diamond cubic Si (space group Fd-3m), B on Si's site next to interstitial Cr, charge +1, Cs but nearly C3v symmetry by PBEsol at r²SCAN's lattice => B–Si separation averaged over 3 neighbours of the defect's boron atom (64-site supercell, single-k-point sampling) 2.114 Å